Formula; Space group; Theory; Remark; ΔH_mix relative to Ga3P2Sb (Cm) and Ga3N2Sb (Cm) [meV/atom]
Ga3PNSb; No. 8; HSE; doubtful: the cell and its end members may not have kept one structure; 168.6